Computed values

r2SCAN meta-GGA gives Ba2 Cd1 O6 Ru1 (Fm-3m, no. 225) (same cell size and shape as Ba2RuZnO6) an average nearest-neighbour interatomic distance of 2.103 Å and a mean Cd-site bond distance (CN = 6) of 2.154 Å.